Simulation summary

Crystal	Space group	Case	Method	Result
rhombohedral Sc<sub>2</sub>Se<sub>2</sub>Te	R-3m, no. 166	-	rev-vdW-DF2	directional harmonic mean hole mass ⟨1/m<sub>h</sub>*⟩⁻¹ 0.256 m0
NbNiSi	F-43m	-1.5% biaxial strain in the (111) plane	LDA (VWN)	average DOS within approximately ±0.2 eV of the Fermi level 0.886 states/eV per atom; Fermi-surface average of v<sub>F</sub> 3.242 10⁵ m/s
hexagonal KSrCO<sub>3</sub>F	P-6m2, no. 187	-	DFT (PBEsol)	m<sub>e</sub>* 0.61 m0
monoclinic PdCd<sub>2</sub>Al	Pm, no. 6	-	DFT (PBEsol)	mean bond length between the Pd site and its 10 nearest neighbours 2.795 Å
Ni4As3Bi	Pmm2	-1% uniaxial strain along [100]	DFT (PBE)	cell volume per atom 16 Å³/atom
tetragonal ordered Hf<sub>0.4</sub>Zr<sub>0.6</sub>O<sub>2</sub>	I4/mmm, no. 139	-	DFT (PBEsol)	lowest zone-center optical phonon frequency (negative if imaginary) 68.07 cm-1
SnGeSb4Te8	Cm	+2% uniaxial strain along [001], other dimensions held	DFT (PBEsol)	calculated E<sub>g</sub> 0.2 eV
monoclinic Mg<sub>2</sub>IrNiO<sub>6</sub>	P2<sub>1</sub>/c, no. 14	-	r2SCAN meta-GGA	net magnetic moment μ 0.3 μB/atom